{"compound": "interstitial N solute at the (113) twin grain boundary in C54-type TiSi2", "system": "areal solute density 1.4 atoms/nm², lattice parameters ordered a < b < c", "method": "DFT (r2SCAN)", "remark": "not checked against measurements", "segregation energy from the same sort of site in bulk TiSi2 (negative if bound) at the most stable site [eV]": -1.83}